{"formula": "MgZnO2", "sg": "P3m1", "xc": "PBE", "energy per atom referenced to the Cm atomic arrangement [meV atom⁻¹]": 1.485}
{"formula": "ordered CdS0.5Se0.5", "sg": "P3m1, no. 156", "xc": "WC", "remark": "doubtful: it includes the strain energy of another functional's geometry", "energy per atom referenced to the Cm atomic arrangement [meV atom⁻¹]": 1.609}
{"formula": "InGa3AlN5", "sg": "P1, no. 1", "case": "P1 atomic arrangement with 60% mixed pairs", "xc": "PET-OMAD-S (machine-learned potential)", "energy per atom referenced to the Cm atomic arrangement [meV atom⁻¹]": 11.22}
{"formula": "GeSiN2O", "sg": "P1, no. 1", "case": "P1 atomic arrangement with 52% mixed pairs", "xc": "MS2", "remark": "doubtful: it includes the strain energy of another functional's geometry", "energy per atom referenced to the Cm atomic arrangement [meV atom⁻¹]": -3.277}
{"formula": "Y2HfTiO7", "sg": "C2/m, no. 12", "case": "C2/m atomic arrangement with 0% mixed pairs", "xc": "HSEsol", "remark": "doubtful: it includes the strain energy of another functional's geometry", "energy per atom referenced to the Cm atomic arrangement [meV atom⁻¹]": 11.27}
{"formula": "In3AlP3As", "sg": "Amm2, no. 38", "xc": "PBE", "remark": "doubtful: it includes the strain energy of another functional's geometry", "energy per atom referenced to the Cm atomic arrangement [meV atom⁻¹]": 0.735}
{"formula": "In5NP3As", "sg": "P1, no. 1", "case": "P1 ordering", "xc": "PBE+D3(BJ)", "energy per atom referenced to the Cm atomic arrangement [meV atom⁻¹]": -0.570}
{"formula": "Sn2Sb2Te5", "sg": "P-1, no. 2", "xc": "MS2", "remark": "doubtful: it includes the strain energy of another functional's geometry", "energy per atom referenced to the Cm atomic arrangement [meV atom⁻¹]": 1.844}
{"formula": "InGa2AlSb4", "sg": "P1, no. 1", "case": "P1 atomic arrangement with 80% mixed pairs", "xc": "PBE+D3(BJ)", "remark": "doubtful: it includes the strain energy of another functional's geometry", "energy per atom referenced to the Cm atomic arrangement [meV atom⁻¹]": -1.183}
{"formula": "ZnCd3S3Se", "sg": "P1, no. 1", "case": "P1 atomic arrangement with 42% mixed pairs", "xc": "SevenNet-0+D3(BJ) (machine-learned potential)", "energy per atom referenced to the Cm atomic arrangement [meV atom⁻¹]": -5.030}
{"formula": "Ge2BiSbTe5", "sg": "P1, no. 1", "case": "P1 atomic arrangement with 33% mixed pairs", "xc": "SevenNet-l3i5 (machine-learned potential)", "energy per atom referenced to the Cm atomic arrangement [meV atom⁻¹]": 1.324}
{"formula": "Ga4PAs2Sb", "sg": "P1, no. 1", "case": "P1 atomic arrangement with 80% mixed pairs", "xc": "HSE06+D3(BJ)", "remark": "doubtful: it includes the strain energy of another functional's geometry", "energy per atom referenced to the Cm atomic arrangement [meV atom⁻¹]": -4.574}
{"formula": "ordered Ga0.5Al0.5As", "sg": "Pmn21, no. 31", "xc": "GFN1-xTB (tight binding)", "energy per atom referenced to the Cm atomic arrangement [meV atom⁻¹]": 2.235}
{"formula": "MgCdZn2O4", "sg": "P1, no. 1", "case": "P1 atomic arrangement with 60% mixed pairs", "xc": "PBEsol+D3", "remark": "doubtful: it includes the strain energy of another functional's geometry", "energy per atom referenced to the Cm atomic arrangement [meV atom⁻¹]": -10.20}
{"formula": "GaAl2P3", "sg": "Cmc21, no. 36", "case": "Cmc21 atomic arrangement with 33% mixed pairs", "xc": "PBE+D3(BJ)", "remark": "doubtful: it includes the strain energy of another functional's geometry", "energy per atom referenced to the Cm atomic arrangement [meV atom⁻¹]": -0.375}
{"formula": "TaNbC2", "sg": "C2/m", "case": "C2/m order", "xc": "TPSS", "remark": "doubtful: it includes the strain energy of another functional's geometry", "energy per atom referenced to the Cm atomic arrangement [meV atom⁻¹]": 0.676}
{"formula": "Ge2Sb2Te5", "sg": "P-1, no. 2", "xc": "r2SCAN+rVV10", "remark": "doubtful: it includes the strain energy of another functional's geometry", "energy per atom referenced to the Cm atomic arrangement [meV atom⁻¹]": 4.947}
{"formula": "ordered Mo0.375W0.625N", "sg": "P-3m1, no. 164", "xc": "r2SCAN", "remark": "doubtful: it includes the strain energy of another functional's geometry", "energy per atom referenced to the Cm atomic arrangement [meV atom⁻¹]": 16.82}